Calculated properties

We ran RPBE on N at the Σ17 (530)/[001] STGB of body-centered cubic Mo (area per solute atom of 0.87 nm²) (remark: the same calculation in r2SCAN missed its lab check) and found that its segregation energy from an interstitial site in bulk Mo (negative if bound) (most stable site) is -1.79 eV.